DFT results

Within rev-vdW-DF2//r2SCAN+rVV10, the reaction aniline → NHPh* + H* (by N-H scission, opening one of the surface's Si-Si bonds) on OH/H-terminated Si(100)-(2×1) (one of each per dimer, all OH on the same side of the dimer row) (1.18 nm² surface unit cell) (remark: r2SCAN+rVV10 missed its lab check on barriers; the saddle covers only part of the step) is found to have an activation barrier (from the adsorbed state) of 1.27 eV and a transition-state energy (relative to the separated reactants) of 0.51 eV.
The reaction Hf-O-H* + GaMe3 → Hf-O-GaMe2* + CH4 (next cycle's ligand exchange; following O-H* + HfCl4 → O-HfCl3* + HCl and then O-HfCl3* + H2O → O-HfCl2(OH)* + HCl and then O-HfCl2(OH)* + H2O → O-HfCl(OH)2* + HCl and then O-HfCl(OH)2* + H2O → O-Hf(OH)3* + HCl; the grafted Hf is bonded to one O and one OH of the surface) on α-cristobalite SiO2(101) with 4.9 single silanols per nm² (1.63 nm² cell) was studied in HSE06-D3(BJ)//r2SCAN+rVV10 (remark: r2SCAN+rVV10 missed its lab check on barriers), where its activation barrier (from the adsorbed state) equals 0.80 eV, its transition-state energy (relative to the separated reactants) equals -0.07 eV, its reverse barrier (from the adsorbed products) equals 1.45 eV and its overall barrier (largest rise from any state to a later one, desorption included) equals 0.80 eV.
Within RPBE//r2SCAN+rVV10, the reaction N-H* + SiH3(NiPr2) → N-SiH2(NiPr2)* + H2 (first ligand exchange) on β-Si3N4(0001) with 6.0 NH2 and 6.0 NH per nm² (1.50 nm² cell) (remark: r2SCAN+rVV10 missed its lab check on barriers; a higher saddle may lie on the way) is found to have an activation barrier (from the adsorbed state) of 1.65 eV, a transition-state energy (relative to the separated reactants) of 2.03 eV, a reverse barrier (from the adsorbed products) of 2.08 eV and an overall barrier (largest rise from any state to a later one, desorption included) of 2.03 eV.
The etch step (*Ge)3GeH + H2O(g) → (*Ge)3Ge(OH) + H2(g) (H2O replacing H) on Ge(111), with one H on each top Ge atom (1.25 nm² cell) was studied in RPBE//r2SCAN+rVV10 (remark: r2SCAN+rVV10 missed its lab check on barriers), where its activation barrier (from the adsorbed state) equals 1.83 eV, its transition-state energy (relative to the separated reactants) equals 1.88 eV, its reverse barrier (from the adsorbed products) equals 1.77 eV and its overall barrier (largest rise from any state to a later one, desorption included) equals 1.88 eV.
The etch step (*Si)GeCl3 → *SiCl + GeCl2(g) (GeCl2 leaving; once the site has reacted with 2 HCl) on Cl-covered Si0.5Ge0.5(100) surface (2×1, 1 Cl on each dimer atom) (reactant geometry at the Ge center: r(Ge-Cl) = 2.15, 2.16, 2.16 Å, r(Ge-Si) = 2.45 Å, the 2.16 and 2.45 Å bonds both dissociate, in-plane cell area 1.22 nm²) was studied in RPBE//r2SCAN+rVV10 (remark: r2SCAN+rVV10 missed its lab check on barriers; includes the strain of a crowded layer; one random arrangement of the alloy), where its activation barrier equals 0.61 eV.
The reaction O-H* + Hf(NEtMe)4 → O-Hf(NEtMe)3* + HNEtMe (Hf(NEtMe)4 = tetrakis(ethylmethylamido)hafnium) at a full inhibitor layer of acetylacetone (enol) (bound by Hacac + OH* → C5H7O2* + H2O; 3.3 per nm²), less one molecule per cell, on amorphous HfO2 with 6.7 OH/nm² (1.19 nm² surface unit cell) was studied in HSE06-D3(BJ)//r2SCAN+rVV10 (remark: not checked against measurements; crowded by its periodic images; one patch of a glass that a learned potential made), where its activation barrier (from the adsorbed state) equals 1.72 eV.
The reaction Mo(MeCp)(CO)2(NO) → Mo(MeCp)(CO)(NO)* + CO* (Mo(MeCp)(CO)2(NO) = dicarbonyl(methylcyclopentadienyl)(nitrosyl)molybdenum) on bare TiN(100) (1.16 nm² cell) was studied in optB88-vdW//r2SCAN+rVV10 (remark: r2SCAN+rVV10 missed its lab check on barriers), where its activation barrier (from the adsorbed state) equals 1.11 eV and its transition-state energy (relative to the separated reactants) equals -1.47 eV.
The reaction Hf(NEtMe)4 → C12H31HfN4* + H* (by C-H scission; Hf(NEtMe)4 = tetrakis(ethylmethylamido)hafnium) at a full inhibitor layer of (dimethylamino)trimethylsilane (bound by SiMe3(NMe2) → SiC5H14N* + ½ H2; 2.0 per nm²) on pristine W(110) (1.48 nm² surface unit cell) was studied in rev-vdW-DF2//r2SCAN+rVV10 (remark: not checked against measurements; its electronic state is in doubt; the inhibitors move aside, over an unknown barrier), where its activation barrier (from the adsorbed state) equals 1.45 eV.